DFT results

Sc3InN4 (R-3m), (11-20) surface, 8.0 Å film by DFT-PBE (remark: doubtful: it includes the strain energy of another functional's geometry) -> surface formation energy 2.3 J/m2
GeSb2Se4 (R-3m), (10-11) surface, 10.6 Å film by DFT-PBE -> surface formation energy 0.0 J/m2
HgTe(100) surface (I-4m2), 14.7 Å thick layer by DFT (LDA) (remark: doubtful: it includes the strain energy of another functional's geometry) -> surface formation energy 0.3 J/m2
rutile-type SiO2(100) surface, 6.3 Å thick layer by SevenNet-l3i5+D3(BJ) (machine-learned potential) -> surface formation energy 1.5 J/m2 [experiment: SiO2 (phase not stated): mean surface energy = 0.307 J/m² (silica)]
anduoite (RuAs2), (100) surface, 13.7 Å thick layer by DFT (r2SCAN) (remark: doubtful: it includes the strain energy of another functional's geometry) -> surface formation energy 2.2 J/m2
B1 HfN(001) surface, 6.8 Å thick layer by DFT-PBE (remark: doubtful: it includes the strain energy of another functional's geometry) -> surface formation energy 1.3 J/m2
GaAlNP(11-20) surface (P3m1), 3.5 Å thick layer by DFT-PBEsol -> surface formation energy 0.4 J/m2
VSiC2(11-20) surface (P3m1), 6.2 Å thick layer by DFT (LDA) (remark: doubtful: it includes the strain energy of another functional's geometry) -> surface formation energy 2.6 J/m2